Simulation summary

* rhombohedral ordered In$_{0.6}$Ga$_{0.2}$Al$_{0.2}$Sb (space group R3m): MACE-MPA-0+D3(BJ) (machine-learned potential) stiffness matrix element C44 16.57 GPa, Hill-averaged Poisson ratio 0.320, Vickers hardness (empirical model) 2.949 GPa, longitudinal wave velocity of the polycrystalline aggregate 3.696 km/s, polycrystalline transverse sound velocity 1.902 km/s, Debye temperature from elastic constants 199.1 K
* tetragonal barium indium tantalate (space group P4/mmm): MACE-MPA-0 (machine-learned potential) stiffness matrix element C44 72.28 GPa, Hill-averaged Poisson ratio 0.255, longitudinal wave velocity of the polycrystalline aggregate 5.711 km/s, polycrystalline transverse sound velocity 3.276 km/s, Debye temperature from elastic constants 439.9 K
* trigonal Co$_5$Mg$_3$O$_8$ (space group P3m1): rigid-ion Morse (force field) (remark: not the ground state) stiffness matrix element C44 39.92 GPa, Hill-averaged Poisson ratio 0.375, longitudinal wave velocity of the polycrystalline aggregate 6.117 km/s, polycrystalline transverse sound velocity 2.737 km/s, Debye temperature from elastic constants 401.3 K
* rhombohedral IrFe$_2$CrTi$_4$ (space group R3m): SevenNet-0 (machine-learned potential) stiffness matrix element C44 45.63 GPa
* Pb2SSe (space group P3m1): LDA stiffness matrix element C44 13.64 GPa
* trigonal In$_3$PBi$_2$ (space group P3m1): PET-OMat-S (machine-learned potential) stiffness matrix element C44 13.28 GPa, Hill-averaged Poisson ratio 0.299, longitudinal wave velocity of the polycrystalline aggregate 2.974 km/s, polycrystalline transverse sound velocity 1.593 km/s, Debye temperature from elastic constants 161.3 K
* cubic Cd$_2$AgAu (space group Fm$\bar{3}$m), lattice fixed to that of AuAgZn$_2$: PBEsol stiffness matrix element C44 127.8 GPa, Hill-averaged Poisson ratio 0.426
* tetragonal ordered ZnS$_{0.8}$Te$_{0.2}$ (space group I$\bar{4}$m2): PET-OMat-S (machine-learned potential) stiffness matrix element C44 37.96 GPa, Hill-averaged Poisson ratio 0.296, longitudinal wave velocity of the polycrystalline aggregate 4.772 km/s, polycrystalline transverse sound velocity 2.567 km/s, Debye temperature from elastic constants 304.9 K
* trigonal Sn$_3$Ge$_5$Si$_4$ (space group P3m1): PET-MAD-S 1.6 (machine-learned potential) stiffness matrix element C44 30.17 GPa, Hill-averaged Poisson ratio 0.261, Vickers hardness (empirical model) 5.356 GPa, longitudinal wave velocity of the polycrystalline aggregate 4.866 km/s, polycrystalline transverse sound velocity 2.767 km/s, Debye temperature from elastic constants 313.8 K
* trigonal ordered InAs$_{0.75}$Sb$_{0.25}$ (space group P3m1): PET-OMat-S (machine-learned potential) stiffness matrix element C44 16.40 GPa
* tetragonal ordered LiGa$_{0.5}$Al$_{0.5}$Te$_2$ (space group I$\bar{4}$): PET-MAD-S 1.6 (machine-learned potential) stiffness matrix element C44 20.30 GPa
* cubic ordered AlAs$_{0.75}$P$_{0.25}$ (space group P$\bar{4}$3m): r2SCAN stiffness matrix element C44 60.05 GPa, Hill-averaged Poisson ratio 0.256, Vickers hardness (empirical model) 7.011 GPa, longitudinal wave velocity of the polycrystalline aggregate 6.474 km/s, polycrystalline transverse sound velocity 3.706 km/s, Debye temperature from elastic constants 435.3 K